With transition-state theory on HSE06-D3(BJ)//r2SCAN+rVV10 with a CCSD(T) cluster correction, we obtain for the etch step (*O)3Si(NH2) + HCl(g) → (*O)3SiCl + NH3(g) (HCl replacing NH2) on α-cristobalite SiO₂(101) with 4.9 NH₂ per nm² (lateral cell size: 1.63 nm²) (remark: r2SCAN+rVV10 missed its lab check on barriers; a higher saddle may lie on the way; a lower path may exist; a proton is already shared or passed in the adsorbed state; the saddle covers only a later part of the step; the surface is metastable, as it has a lower form) a log10(k/s⁻¹) for barrier crossing from the adsorbed state at 25 °C of -6.9, a log10(k/s⁻¹) for barrier crossing from the adsorbed state at 250 °C of 1.8 and a log10(k/s⁻¹) for barrier crossing from the adsorbed state at 600 °C of 6.5.